Calculated properties

r²SCAN+SOC gives Sc2AsS in R-3m a density of states within about 0.4 eV of the Fermi level of 0.393 states/eV per atom.

DFT-LDA predicts that neutral Ir on the Pt site in Ir$_{7}$Pt in #225 (32-atom cell) has a density of states within about 0.4 eV of the Fermi level of 0.995 states/eV per atom.

OFR2 predicts that Pd$_{2}$In$_{3}$ in #164 has a density of states within about 0.4 eV of the Fermi level of 0.287 states/eV per atom.

vdW-DF-cx gives BaLa$_{3}$Sr$_{4}$Zn$_{2}$ in #38 a density of states within about 0.4 eV of the Fermi level of 1.179 states/eV per atom.

DFT (PBEsol) gives Sr$_{3}$In$_{8}$Sn$_{3}$ in #12 a density of states within about 0.4 eV of the Fermi level of 0.401 states/eV per atom.

HSE12s gives Pd-site Na in kotulskite (PdTe) (1 in 16) a density of states within about 0.4 eV of the Fermi level of 0.425 states/eV per atom.

BEEF-vdW gives neutral Ga on the Cu site (site 2 of 2) in ordered Cu$_{3}$In$_{0.5}$Ga$_{0.5}$ in #187 (24-atom cell) a density of states within about 0.4 eV of the Fermi level of 0.298 states/eV per atom.

HSE06 hybrid DFT predicts that N-site P in Ti$_{4}$InBiN$_{2}$ in #187 (1 in 8) has a density of states within about 0.4 eV of the Fermi level of 0.461 states/eV per atom.

optPBE-vdW predicts that Hf4BN3 in Pm-3m has a density of states within about 0.4 eV of the Fermi level of 0.279 states/eV per atom.

r²SCAN+SOC predicts that In-site Al in PdZnIn$_{4}$ in #123 (1 in 16) has a density of states within about 0.4 eV of the Fermi level of 0.308 states/eV per atom.

r2SCAN meta-GGA gives V substituting for Pd (site 2 of 2) in D022 NbPd3 in I4/mmm (1 in 27) a density of states within about 0.4 eV of the Fermi level of 0.536 states/eV per atom, a spin polarisation near the Fermi level of 2.22 %, a net spin moment of the cell of 3.784 μB and a largest spin moment on one atom of 2.325 μB.

HSE06 hybrid DFT gives a neutral Ti vacancy defect (next to 2 Ge, 8 Si and 4 Ti) in Ti$_{3}$VGeSi$_{7}$ in #3 (36-atom cell) a density of states within about 0.4 eV of the Fermi level of 0.318 states/eV per atom.